Calculated properties

crystal; case; theory; remark; result
N-N bond scission in adsorbed N2 to give 2 N* on Ru(0001) precovered by 11.8 F nm⁻²; surface cell area 1.02 nm²; r2SCAN+rVV10//rev-vdW-DF2; the same calculation in rev-vdW-DF2 missed its lab check on clean surfaces' barriers; "transition-state energy relative to the adsorbed reactant 3.28 eV; activation energy of the reverse reaction from the separately adsorbed products 3.05 eV; saddle-point energy with respect to the gaseous reactant 2.92 eV; E_TS(covered) − E_TS(clean), both relative to the gas phase 2.31 eV"
HCOOH* fragmentation step giving HCO* + OH* on an Mo(111) slab; -; RPBE//rev-vdW-DF2; -; "transition-state energy relative to the adsorbed reactant 0.08 eV; saddle-point energy with respect to the gaseous reactant -0.82 eV"